Simulation summary

When Li<sub>2</sub>Ra<sub>2</sub>(SO<sub>4</sub>)<sub>3</sub> (space group #198) is calculated with HSE06, the magnetic moment is 0.00 μB per atom.

We ran r²SCAN on CaC<sub>7</sub> (space group #65) and found that its calculated band gap is 0.00 eV.